## In₄C₆Te₅ in P3m1
HSE06 hybrid DFT results
calculated least direct gap: 0.10 eV

## (100) B1 magnesium telluride surface
r2SCAN meta-GGA results
surface energy: 0.28 J/m2

## PtGeS in P2₁3
r²SCAN+rVV10 results
bulk modulus: 153 GPa

## LiCuBe₆Al in R3m
r2SCAN meta-GGA results
phonon-limited resistivity at 300 K along the best direction in r2SCAN, with any correction for spin-orbit coupling: 14.96 μΩ cm